First-principles data

* lanthanum indium selenide (LaInSe2) (Pmn21, no. 31): PET-OMat-S (machine-learned potential) shear modulus (Hill average) 25.05 GPa, Young's modulus (Hill average) 63.68 GPa, Poisson's ratio (Hill average) 0.271, longitudinal speed of sound in a polycrystal 3.573 km/s, transverse speed of sound in a polycrystal 2.003 km/s, elastic Debye temperature 220.2 K